Calculated properties

perovskite Mn2CrSbO6 by r²SCAN+U -> magnetization M 0.00 μB/atom
RhCd2 in P4/mmm by r²SCAN+rVV10 -> magnetization M 0.00 μB/atom
stannite-type CuZn2InSe4 by r²SCAN+rVV10 -> magnetization M 0.00 μB/atom
CaY5 in Cm by LDA -> magnetization M 0.00 μB/atom
Cu2SiSe3 in Imm2 by r²SCAN+rVV10 -> magnetization M 0.00 μB/atom
PrBi2O4Br in P4/mmm by r²SCAN (remark: 4f moments left out) -> magnetization M 0.00 μB/atom
Zr7TaO16 in P1 by r²SCAN -> magnetization M 0.04 μB/atom
Ca24Co5RhO36 in P-3 by r²SCAN+U (remark: the magnetic order is undecided) -> magnetization M 0.00 μB/atom
Mg3InGaO6 in R3m by HSEsol -> magnetization M 0.00 μB/atom
CuHg2BS4 in I-4 by r²SCAN -> magnetization M 0.00 μB/atom
CsNdCdTe3 in Cmcm by r²SCAN+rVV10 (remark: 4f moments left out) -> magnetization M 0.00 μB/atom
La4ZrN4 in P-3m1 by r²SCAN -> magnetization M 0.00 μB/atom